Computed values

a-InGaZnO4 (low density, 5.24 g/cc), O atom (bonded to 2 Ga and 1 Zn; 3.67 Å from the defect) at interstitial H (charge +1; as a hydroxyl; nearest metals In at 2.6 Å, Zn at 2.6 Å, Ga at 2.7 Å, In at 2.8 Å and Zn at 2.8 Å); HSE06 on r2SCAN geometries (remark: such values missed their lab check; a learned potential made the glass); ¹⁷O C_Q -2.65 MHz